HSE06+D3 gives FeLa₂LiO₆ (space group R-3, No. 148) a theoretical bandgap of 2.79 eV.
r2SCAN+rVV10 gives AlIn₂K₃Te₆ (space group I4/mcm, No. 140) a bulk modulus B of 22 GPa.
r2SCAN, for its lowest face predicts that BaCu₂O₄ (space group Pnma, No. 62) has a specific surface energy of 0.35 J m-2 and an ionization potential of the surface of 5.41 eV.
r²SCAN predicts that K₂N₂O₅ (space group C2, No. 5) (spin polarization neglected) has a theoretical density of 2.11 g/cm^3 and a cohesive energy of 3.84 eV atom⁻¹.
r2SCAN+rVV10 gives Na2ThIn2Pb3 (space group Imm2) a net magnetization of 0.00 Bohr magnetons per atom.
r2SCAN+rVV10 gives NaNdSe₂ (10-14) (space group R-3m, No. 166) (remark: 4f levels left out) an ionization potential of 5.18 eV.
r²SCAN predicts that the (010) surface of CaGe2O5 (space group Pbam) has a specific surface energy of 1.40 J m-2.
r²SCAN gives AsB₂P (211) (space group I-42d, No. 122) (remark: may be polar) a specific surface energy of 1.86 J m-2.
a learned potential, on slabs that it relaxed and DFT didn't gives Cu₇NiO₈ (space group P4/mmm, No. 123) (face: (0 0 1)) a weighted surface energy ⟨γ⟩ from the Wulff construction (slabs optimised with an ML potential, not with DFT) of 0.63 J m-2, a percentage area of the dominant form in the equilibrium habit, from slabs optimised with a machine-learned interatomic potential and not DFT of 50 %, a flatness of the Wulff polyhedron based on surface slabs relaxed only with a machine-learned force field of 2.66, a Wulff shape elongation (MLIP-relaxed slabs, no DFT relaxation) of 1, a Wulff shape sphericity (MLIP-relaxed slabs, no DFT relaxation) of 0.77 and an area fraction of {001} facets in the Wulff shape (MLIP-relaxed slabs, no DFT relaxation) of 50 %.
r²SCAN predicts that Al₂Cu₆Ga₄Ta (space group Immm, No. 71) has a theoretical density of 8.46 g/cm^3, an energy above the convex hull of competing phases of 57 meV per atom, a cohesive energy of 3.98 eV atom⁻¹ and a density of states at the Fermi energy of 0.20 per eV per atom.
r2SCAN+rVV10 gives cation-ordered wurtzite N₄WZn₃ a theoretical lowest direct bandgap of 3.19 eV.
PBEsol predicts that C₃Ce₂Mn₂ (space group C2/m, No. 12) has a net magnetization of 0.00 Bohr magnetons per atom.
r2SCAN+rVV10 predicts that Cu₄F₄GeS₂ (space group P4/mnc, No. 128) has a net magnetization of 0.00 Bohr magnetons per atom.
r2SCAN+rVV10 gives BeCdTe₂ (space group P-4m2, No. 115) a theoretical lowest direct bandgap of 2.12 eV.
an optimally tuned hybrid (PBE-based, with a spin-orbit correction) gives Na2ZnH2Te (space group Pmmn) a theoretical optimally tuned hybrid-functional separation between the lowest direct gap and the fundamental gap of 0.35 eV.
r²SCAN gives β-B₃Si a bulk modulus B of 163 GPa.